Calculated properties

Formula  Case  Functional  Remark  ⁷⁵As isotropic hyperfine coupling constant a<sub>iso</sub> [MHz]  b(⁷⁵As) (anisotropic hf term, A∥ = a + 2b) [MHz]
gallium(III) arsenide (GaAs)  point defect As<sub>Ga</sub>, charge +1, spin 1/2, about Td symmetry, nucleus: As with 3 Ga at 2.47 to 2.48 Å and 1 As at 2.54 Å, with the most spin, mean of 4 alike  DD-PBE0 on HSE06 geometries  the isotropic part lacks core polarization  129  51.1